Formula  Case  Functional  Remark  Result
α-cristobalite SiO2(101) slab with single (Q3) silanols at a coverage of 4.9 nm⁻²  N atom (in C9H17HfN2O3; bonded to 2 C and Hf; accepting an H bond from O; one of 2 alike) of the adsorbed product of the step O-Hf(C5H5)(NMe2)2* + O3 → O-Hf(C5H5)(NMe2)(NMeCH2-OOOH)* (earlier: HfCp(NMe2)3 binds at O-H and loses NMe2 as HNMe2), coverage 0.61 × 10¹⁴ cm⁻²  HSE06 ΔSCF on r2SCAN+rVV10 geometries  its lab check passed, but had no case like this; the product may have lower forms  N 1s core ionization energy (relative to the vacuum level of the surface with no adsorbate, calibrated using one experimental peak) 403.72 eV
β-Si3N4(0001) with 6.0 NH2 and 6.0 NH per nm²  surface N atom (bonded to H and Si, and to Zr of the adsorbate; accepting an H bond from N, donating an H bond to N; 0.1 Å above the adsorbate-free surface's top heavy atom) beside the adsorbed product of the step N-H* + ZrCp(NMe2)3 → N-Zr(C5H5)(NMe2)2* + HNMe2, coverage 0.67 per nm²  PBEsol ΔSCF on r2SCAN+rVV10 geometries  its lab check passed, but had no case like this; the product may have lower forms  N 1s core ionization energy (relative to the vacuum level of the surface with no adsorbate, calibrated using one experimental peak) 400.36 eV; N 1s binding energy shift relative to the substrate peak -0.19 eV